DFT results

When Co2Cu4Al (C2/m) (-3% biaxial strain in the (001) plane, other dimensions held) is calculated with r2SCAN, the magnetic moment is 0.4 μB per atom. We ran EAM (force field) on Ta8Co (I4/mmm) (remark: without LO-TO splitting) and found that its highest zone-center phonon is 165 cm⁻¹. We ran r2SCAN+SOC on Hf4 Ru3 Zn1 (P4/mmm, #123) (at a pressure of 4 GPa) and found that its volume is 17 Å³ per atom. When YV2Al4 (I4/mmm) is calculated with LDA, the density of states within about 0.2 eV of the Fermi level is 0.634 states/eV per atom. When perovskite TlMnF3 (-1% [001] uniaxial strain) is calculated with AM05, the magnetic moment is 0.0 μB per atom. When Li1 Mg1 Pb1 Pt1 (F-43m, #216) is calculated with r2SCAN, the formation energy is -0.5 eV per atom. When C2 Hf1 V2 (Imm2, #44) is calculated with r2SCAN, the density of states within about 0.4 eV of the Fermi level is 0.553 states/eV per atom and the energy relative to the Immm order is 186.4 meV/atom. We ran PBEsol on In1 Rh1 Ta4 (I422, #97) and found that its density is 14.66 g/cm³, its mean distance to the nearest neighbour is 2.691 Å, its lattice constant a is 6.445 Å, its lattice constant c is 5.137 Å and its mean distance from the In site to its 10 nearest neighbours is 2.727 Å. We ran MACE-MPA-0 (machine-learned potential) on Mn1 Pb3 Ru4 (I4/mmm, #139) and found that its volume is 17 Å³ per atom. We ran vdW-DF2 on MoCr2Ge (Ama2) (-2% biaxial strain in the (010) plane) and found that its density of states within about 0.2 eV of the Fermi level is 0.692 states/eV per atom. We ran PET-OMat-S (machine-learned potential) on Al1 B1 N2 (P-4m2, #115) (+1.5% (110) biaxial strain) and found that its volume is 8 Å³ per atom. When Al1 Mn1 (Pm-3m, #221) (+1.5% [111] uniaxial strain) is calculated with LDA, the theoretical band gap is 0.0 eV. We ran PBEsol on ordered Zr0.8Ti0.2Mg (P4/mmm, #123) and found that its reflectance at 589 nm is 68.40 %, its refractive index at 589 nm is 2.695, its extinction coefficient at 589 nm is 4.523, its refractive index at 193 nm is 1.817 and its extinction coefficient at 193 nm is 1.987. When ordered SnS1.5Se0.5 (Pm, #6) is calculated with MACE-MPA-0+D3(BJ) (machine-learned potential), the volume is 23 Å³ per atom. When F6 Mo1 Na1 Rb1 (P312, #149) is calculated with SevenNet-0 (machine-learned potential), the lowest optical phonon at the zone centre (negative if imaginary) is 42.22 cm⁻¹. We ran rev-vdW-DF2 on Ni1 Ru3 (Pmm2, #25) and found that its volume is 13 Å³ per atom. When TaNbW4Mo2 (P-4m2) is calculated with SCAN, the density of states within about 0.2 eV of the Fermi level is 0.404 states/eV per atom. When Ba2 Co1 O6 Os1 (Fm-3m, #225) is calculated with PBEsol, the magnetic moment is 0.4 μB per atom. We ran MS-B86bl on Al1 Ga3 P1 Sb3 (R3m, #160) (+1% (0001) biaxial strain) and found that its density of states within about 0.2 eV of the Fermi level is 0.037 states/eV per atom. We ran LDA on K1 Sc1 Te2 (R-3m, #166) and found that its bulk modulus is 38 GPa. When Co3 Mo1 W2 (Pmm2, #25) (at a pressure of 1.5 GPa) is calculated with HSE06, the density of states within about 0.2 eV of the Fermi level is 0.611 states/eV per atom. When Al4 Ge2 Ni1 Y2 (I4/mmm, #139) is calculated with r2SCAN (remark: doubtful: it includes the strain energy of another functional's geometry), the formation energy is -0.7 eV per atom. We ran PBEsol on InAl5P2As4 (P3m1) (-1.5% biaxial strain in the (0001) plane, other dimensions held) and found that its hole mass (harmonic mean over directions) is 0.271 m_e, its median energy of the optical transitions is 4.340 eV, its energy relative to the unstrained cell is 6.028 meV/atom and its mean in-plane stress, positive in tension is -2.874 GPa. We ran PBEsol on Ru3Pt (I4/mmm) (on the lattice of Co3Pt) and found that its mean distance to the nearest neighbour is 2.535 Å and its mean distance from the Ru site to its 12 nearest neighbours is 2.549 Å.